| Formula | Symmetry | System | Functional | Remark | Surface energy [J/m2] |
|---|---|---|---|---|---|
| (010) ordered Li$_2$Si$_{0.5}$Ge$_{0.5}$O$_3$ surface | No. 8 | 14.2 Å film | rigid-ion Morse (force field) | - | 0.77 |
| PdTeSe | P3m1 | (11-20) surface, 3.9 Å film | rev-vdW-DF2 | - | 0.66 |
| (100) D023 Al$_3$Zr surface | - | 6.0 Å film | DFT (r2SCAN) | doubtful: it includes the strain energy of another functional's geometry | 1.84 |
| (101) CoNiSi$_4$ surface | No. 123 | 12.3 Å film | DFT-PBE | doubtful: it includes the strain energy of another functional's geometry | 1.31 |
| wolframite InTaO4 | P2/c | (001) surface, 7.8 Å film | MACE-MPA-0+D3(BJ) (machine-learned potential) | - | 1.56 |
| (110) ordered Sc$_{0.5}$Al$_{0.5}$N surface | No. 123 | 8.6 Å film | DFT-PBEsol | - | 1.14 |
| (11$\bar{2}$0) ordered PbS$_{0.6}$Se$_{0.2}$Te$_{0.2}$ surface | No. 160 | 8.6 Å film | DFT-PBE | doubtful: it includes the strain energy of another functional's geometry | 0.23 |
| (010) NbO$_5$Ta surface | No. 11 | 3.8 Å film | DFT-PBEsol | - | 0.61 |